crystal; symmetry; method; calculated band gap [eV]
AlCl₄I₃; Pmn2₁, no. 31; HSE06; 2.1